DFT results

GGA-PBEsol predicts that IrCuAl4 in P4/mmm has a volume of 16.6 Å³ per atom. GGA-PBE predicts that Ge5Si11 in Pm (-0.5% biaxial strain in the (001) plane) has a mean electron mass of 0.27 electron masses.